Within r²SCAN, Hf4Mo3 [C2/m] is found to have a mean distance d_avg of the 14 nearest atoms from the Hf site of 3.102 angstrom.